Calculated properties

Q: What does LAK on r2SCAN geometries give for diamond (Fd-3m) with Sn on 0.781% of the C sites (1.4×10²¹ cm⁻³) (periodic array of neutral dopants, at the undoped r2SCAN lattice, no spin-orbit coupling) (remark: not checked against measurements)?
A: The conduction electron group velocity as a fraction of the undoped band's at the filling level for one electron per dopant atom, corrected for folding by the dopant superlattice is 0.99, the unfolded conduction-band spectral weight at the Fermi level expected for one electron per dopant is 84 %, the Sn-derived fraction of the conduction band (CB) at the nominal Fermi level for one electron per impurity is 1.1 % and the fraction of the conduction band on the replaced host atom prior to doping, at the filling level for one electron per dopant is 0.8 %.

Task: estimate the TASK on r2SCAN geometries result for InGaZnO4:Y (R3m, 11.1% substitution on the In site, [Y] = 1.4×10²¹ cm⁻³) (Ga and Zn on separate crystal planes, periodically arranged neutral dopants, cell fixed to the undoped r2SCAN one, spin-orbit interaction omitted) (remark: not checked against measurements).
Answer: conduction electron group velocity as a fraction of the undoped band's at the filling level for one electron per dopant atom, corrected for folding by the dopant superlattice 1, unfolded conduction-band spectral weight at the Fermi level expected for one electron per dopant 96 %, Y-derived fraction of the conduction band (CB) at the nominal Fermi level for one electron per impurity 0.6 % and fraction of the conduction band on the replaced host atom prior to doping, at the filling level for one electron per dopant 2.8 %

Q: What does r²SCAN give for wurtzite-phase CdSe (P6_3mc) with an In concentration of 2.4×10²⁰ cm⁻³ (1.39% of the Cd sites) (neutral dopants in a periodic supercell, lattice constants fixed at the undoped r2SCAN+rVV10 values, without SOC) (remark: not checked against measurements)?
A: The band velocity at EF normalised to the undoped value after correction for band folding by the dopant array is 0.96, the Bloch character of the unfolded band at the Fermi energy is 91 %, the In-derived fraction of the band at the Fermi level EF is 6.2 % and the projected weight of the undoped band on the atom to be replaced, at the Fermi surface is 0.7 %.

Q: What does LAK on r2SCAN geometries give for monoclinic Ga2O3 (β phase, C2/m) with a substitutional Y density of 6.3×10²⁰/cm³ (1.67% of the Ga lattice sites) (charge-neutral periodic doping, site bonded to 6 oxygen atoms, cell fixed to the undoped r2SCAN lattice, no spin-orbit interaction) (remark: not checked against measurements)?
A: The conduction electron group velocity as a fraction of the undoped band's at the filling level for one electron per dopant atom, corrected for folding by the dopant superlattice is 0.99, the unfolded conduction-band spectral weight at the Fermi level expected for one electron per dopant is 97 %, the Y-derived fraction of the conduction band (CB) at the nominal Fermi level for one electron per impurity is 0.3 % and the fraction of the conduction band on the replaced host atom prior to doping, at the filling level for one electron per dopant is 0.9 %.

Task: estimate the HSE06 on r2SCAN geometries result for heavily doped SiGe (F-43m) with 3.12% substitution of Si by Mn ([Mn] = 7.3×10²⁰ cm⁻³) (ordered alloy supercell, periodic charge-neutral doping, pristine r2SCAN lattice constants, SOC not included) (remark: not checked against measurements).
Answer: conduction electron group velocity as a fraction of the undoped band's at the filling level for one electron per dopant atom, corrected for folding by the dopant superlattice 0.98, unfolded conduction-band spectral weight at the Fermi level expected for one electron per dopant 92 %, Mn-derived fraction of the conduction band (CB) at the nominal Fermi level for one electron per impurity 3.5 % and fraction of the conduction band on the replaced host atom prior to doping, at the filling level for one electron per dopant 1.5 %

Task: estimate the HSE06 on r2SCAN geometries result for AlN (P63mc) with O on 6.25% of the N sites (3.0×10²¹ cm⁻³) (periodic array of neutral dopants, at the undoped r2SCAN lattice, no spin-orbit coupling) (remark: not checked against measurements; its carriers are neither clearly free nor bound).
Answer: conduction electron group velocity as a fraction of the undoped band's at the filling level for one electron per dopant atom, corrected for folding by the dopant superlattice 1, unfolded conduction-band spectral weight at the Fermi level expected for one electron per dopant 89 %, O-derived fraction of the conduction band (CB) at the nominal Fermi level for one electron per impurity 4.8 % and fraction of the conduction band on the replaced host atom prior to doping, at the filling level for one electron per dopant 1.2 %

Task: estimate the TASK on r2SCAN geometries result for heavily doped AlSb (F-43m) with 1.56% substitution of Sb by Te ([Te] = 2.7×10²⁰ cm⁻³) (neutral dopants in a periodic supercell, lattice constants fixed at the undoped r2SCAN+rVV10 values, without SOC) (remark: not checked against measurements).
Answer: band velocity at EF normalised to the undoped value after correction for band folding by the dopant array 0.99, Bloch character of the unfolded band at the Fermi energy 91 %, Te-derived fraction of the band at the Fermi level EF 3.3 % and projected weight of the undoped band on the atom to be replaced, at the Fermi surface 0.9 %

Q: What does r²SCAN give for Si3Ge (P-4m2) with Pb on 6.25% of the Ge sites (7.5×10²⁰ cm⁻³) (ordered alloy, periodic array of neutral dopants, at the undoped r2SCAN lattice, no spin-orbit coupling) (remark: not checked against measurements)?
A: The conduction electron group velocity as a fraction of the undoped band's at the filling level for one electron per dopant atom, corrected for folding by the dopant superlattice is 1, the unfolded conduction-band spectral weight at the Fermi level expected for one electron per dopant is 98 %, the Pb-derived fraction of the conduction band (CB) at the nominal Fermi level for one electron per impurity is 2.2 % and the fraction of the conduction band on the replaced host atom prior to doping, at the filling level for one electron per dopant is 1.7 %.

Q: What does TASK on r2SCAN geometries give for H-doped MgZnO2 (Pmc2₁) with 1.56% of the O sites replaced by H (6.6×10²⁰ cm⁻³) (ordered alloy, periodic array of neutral dopants, site beside 2 Mg and 2 Zn, at the undoped r2SCAN lattice, site symmetry m, no spin-orbit coupling) (remark: not checked against measurements; another form is close in energy, and other methods may prefer it)?
A: The band velocity at EF normalised to the undoped value after correction for band folding by the dopant array is 0.81, the Bloch character of the unfolded band at the Fermi energy is 83 %, the H-derived fraction of the band at the Fermi level EF is 0.6 % and the projected weight of the undoped band on the atom to be replaced, at the Fermi surface is 1.0 %.

Task: estimate the LAK on r2SCAN geometries result for MgZnO2:Sb (space group Pmc2₁) with Sb substituting 6.25% of Zn, [Sb_Zn] = 1.3×10²¹ cm⁻³ (ordered alloy host, neutral periodic dopants, undoped r2SCAN lattice kept, Wyckoff site symmetry m, no SOC) (remark: not checked against measurements; another form is close in energy, and other methods may prefer it; the mass is rough, as the band is strongly mixed).
Answer: band velocity at EF normalised to the undoped value after correction for band folding by the dopant array 0.77

Task: estimate the r²SCAN result for substitutionally W-doped Zn2SnO4 (P4122) (25% of Sn sites, 3.1×10²¹ cm⁻³) (periodic charge-neutral doping, pristine r2SCAN lattice constants, SOC not included) (remark: not checked against measurements; dopant states pin the Fermi level, so the carrier count is an estimate).
Answer: conduction electron group velocity as a fraction of the undoped band's at the filling level for one electron per dopant atom, corrected for folding by the dopant superlattice 0.95, unfolded conduction-band spectral weight at the Fermi level expected for one electron per dopant 84 %, W-derived fraction of the conduction band (CB) at the nominal Fermi level for one electron per impurity 6.4 % and fraction of the conduction band on the replaced host atom prior to doping, at the filling level for one electron per dopant 5.5 %

Task: estimate the TASK on r2SCAN geometries result for c-Si (Fd-3m) containing 1.5×10²¹ Be atoms per cm³ on lattice sites (3.12 at.%) (periodic charge-neutral doping, pristine r2SCAN lattice constants, SOC not included) (remark: not checked against measurements).
Answer: band velocity at EF normalised to the undoped value after correction for band folding by the dopant array 0.98, Bloch character of the unfolded band at the Fermi energy 75 %, Be-derived fraction of the band at the Fermi level EF 4.7 % and projected weight of the undoped band on the atom to be replaced, at the Fermi surface 3.1 %

Task: estimate the LAK on r2SCAN geometries result for heavily doped InSb (F-43m) with 3.12% substitution of In by Zn ([Zn] = 4.5×10²⁰ cm⁻³) (neutral dopants in a periodic supercell, lattice constants fixed at the undoped r2SCAN+rVV10 values, without SOC) (remark: not checked against measurements).
Answer: band velocity at EF normalised to the undoped value after correction for band folding by the dopant array 0.99, Bloch character of the unfolded band at the Fermi energy 99 %, Zn-derived fraction of the band at the Fermi level EF 1.0 % and projected weight of the undoped band on the atom to be replaced, at the Fermi surface 0.7 %

Task: estimate the LAK on r2SCAN geometries result for BAs (F-43m) at 3.12% Si occupancy of the B site (1.1×10²¹ Si atoms per cm³) (periodic charge-neutral doping, pristine r2SCAN lattice constants, SOC not included) (remark: not checked against measurements).
Answer: band velocity at EF normalised to the undoped value after correction for band folding by the dopant array 0.98, Bloch character of the unfolded band at the Fermi energy 95 %, Si-derived fraction of the band at the Fermi level EF 5.1 % and projected weight of the undoped band on the atom to be replaced, at the Fermi surface 1.4 %

Task: estimate the LAK on r2SCAN geometries result for β-Ga2O3 (C2/m) with Se on 5.56% of the O sites (3.2×10²¹ cm⁻³) (periodic array of neutral dopants, site beside 3 Ga (1 of them tetrahedral), at the undoped r2SCAN lattice, no spin-orbit coupling) (remark: not checked against measurements).
Answer: conduction electron group velocity as a fraction of the undoped band's at the filling level for one electron per dopant atom, corrected for folding by the dopant superlattice 0.99, unfolded conduction-band spectral weight at the Fermi level expected for one electron per dopant 88 %, Se-derived fraction of the conduction band (CB) at the nominal Fermi level for one electron per impurity 3.1 % and fraction of the conduction band on the replaced host atom prior to doping, at the filling level for one electron per dopant 3.2 %

Task: estimate the HSE06 on r2SCAN geometries result for cubic BN (F-43m) with Sn/(Sn+B) = 3.12% (2.7×10²¹ cm⁻³) (periodic charge-neutral doping, pristine r2SCAN lattice constants, SOC not included) (remark: not checked against measurements).
Answer: band velocity at EF normalised to the undoped value after correction for band folding by the dopant array 0.96, Bloch character of the unfolded band at the Fermi energy 91 %, Sn-derived fraction of the band at the Fermi level EF 10 % and projected weight of the undoped band on the atom to be replaced, at the Fermi surface 1.9 %

Q: What does HSE06 on r2SCAN geometries give for Si3Ge (P-4m2) with Pb on 2.08% of the Si sites (7.5×10²⁰ cm⁻³) (ordered alloy, periodic array of neutral dopants, site beside 2 Si and 2 Ge, at the undoped r2SCAN lattice, site symmetry mm2, no spin-orbit coupling) (remark: not checked against measurements; another form is close in energy, and other methods may prefer it)?
A: The conduction electron group velocity as a fraction of the undoped band's at the filling level for one electron per dopant atom, corrected for folding by the dopant superlattice is 1, the unfolded conduction-band spectral weight at the Fermi level expected for one electron per dopant is 97 %, the Pb-derived fraction of the conduction band (CB) at the nominal Fermi level for one electron per impurity is 2.5 % and the fraction of the conduction band on the replaced host atom prior to doping, at the filling level for one electron per dopant is 1.5 %.

Q: What does LAK on r2SCAN geometries give for Al-substituted 4H-SiC (P63mc, dopant concentration 3.8×10²⁰ cm⁻³, 0.781% of C positions) (neutral dopants periodically arranged on quasi-cubic sites (4 Si neighbors, symmetry 3m), undoped lattice constants from r2SCAN, SOC omitted) (remark: not checked against measurements; another form is close in energy, and other methods may prefer it)?
A: The v/v0 of the valence band, unfolded, at the energy one hole per dopant would reach is 0.98, the unfolded valence-band spectral weight retained at the filling level for one hole per dopant atom is 85 %, the percentage of valence-band character on Al at the hole Fermi level for one hole per dopant is 0.1 % and the share of the band on the replaced atom before doping, valence band, at the level that one hole per dopant would reach is 0.6 %.

Task: estimate the LAK on r2SCAN+rVV10 geometries result for γ-InSe (R3m) with Zn on 2% of the In sites (3.4×10²⁰ cm⁻³) (bulk layered crystal, periodic array of neutral dopants, site beside 3 Se and 1 In (in its layer's lower half, along z), at the undoped r2SCAN+rVV10 lattice, site symmetry 3m, no spin-orbit coupling) (remark: not checked against measurements; another form is close in energy, and other methods may prefer it).
Answer: band velocity at EF normalised to the undoped value after correction for band folding by the dopant array 0.97, Bloch character of the unfolded band at the Fermi energy 81 %, Zn-derived fraction of the band at the Fermi level EF 3.0 % and projected weight of the undoped band on the atom to be replaced, at the Fermi surface 0.6 %

Task: estimate the TASK on r2SCAN geometries result for heavily doped InAs (F-43m) with 3.12% substitution of In by Mn ([Mn] = 5.6×10²⁰ cm⁻³) (neutral dopants in a periodic supercell, lattice constants fixed at the undoped r2SCAN+rVV10 values, without SOC) (remark: not checked against measurements).
Answer: band velocity at EF normalised to the undoped value after correction for band folding by the dopant array 0.96, Bloch character of the unfolded band at the Fermi energy 87 %, Mn-derived fraction of the band at the Fermi level EF 5.8 % and projected weight of the undoped band on the atom to be replaced, at the Fermi surface 0.8 %

Q: What does TASK on r2SCAN geometries give for InAs (F-43m) with Sb on 1.56% of the As sites (2.8×10²⁰ cm⁻³) (periodic array of neutral dopants, at the undoped r2SCAN+rVV10 lattice, no spin-orbit coupling) (remark: not checked against measurements)?
A: The conduction electron group velocity as a fraction of the undoped band's at the filling level for one electron per dopant atom, corrected for folding by the dopant superlattice is 1, the unfolded conduction-band spectral weight at the Fermi level expected for one electron per dopant is 99 %, the Sb-derived fraction of the conduction band (CB) at the nominal Fermi level for one electron per impurity is 0.5 % and the fraction of the conduction band on the replaced host atom prior to doping, at the filling level for one electron per dopant is 0.7 %.